Simulation summary

According to ωB97X-D3(BJ), the transition state of the gas-phase addition Mo((CH3)3CN)2(N(CH3)2)2 + SiH4 → Mo((CH3)3CNH)((CH3)3CN)(N(CH3)2)2(SiH3) (along the singlet reaction coordinate) has a breaking hydrogen–silicon bond distance of 2.24 angstrom, a MBO(H–Si) for the breaking bond of 0.41, a forming Mo–Si bond length of 3.71 angstrom, a Mayer bond order of the incipient Mo···Si bond of 0.19, a forming H–N bond length of 1.10 angstrom and a Mayer bond order of the incipient H···N bond of 0.65.